According to r2SCAN, KLa2NbO6 (R3) has a median optical transition energy E_med of 8.433 eV.
At the PBEsol level, monoclinic Cs4Te3Se (Pm) shows a median optical transition energy E_med of 4.628 eV.
At the r2SCAN level, Ba2ScBiSn2O9 (Cmmm) shows a median optical transition energy E_med of 7.106 eV.
At the r2SCAN level, SrAu2GeTe4 (I222) (remark: doubtful: it relaxed to a cell whose proportions differ from the given one's by over 8%) shows a median optical transition energy E_med of 3.808 eV.
At the r2SCAN level, monoclinic NbTaLu2O8 (P2) (using the Gd2TaNbO8 cell parameters) shows a median optical transition energy E_med of 8.690 eV.
According to rev-vdW-DF2, monoclinic ZrHfS6 (Pm) has a median optical transition energy E_med of 4.950 eV.
According to PBEsol, orthorhombic YLa3Cd2O8 (Amm2) has a median optical transition energy E_med of 6.979 eV.
According to r2SCAN, tetragonal SnK2Br6 (I4/m) has a median optical transition energy E_med of 8.103 eV.
According to TM, GeSnO3 (Pm-3m) has a median optical transition energy E_med of 4.505 eV.
At the r2SCAN level, triclinic Ag4TeSeS6 (P1) shows a median optical transition energy E_med of 4.389 eV.
According to HSE06+BSE, ScGeIO6 (P312) (remark: doubtful: the cell's symmetry or starting geometry may have kept it from a lower structure) has a median optical transition energy E_med of 6.195 eV.
At the PBEsol level, orthorhombic Ag2CdMgCs2S4 (C222) (using the Cs2MgZnAg2S4 cell parameters) shows a median optical transition energy E_med of 5.585 eV.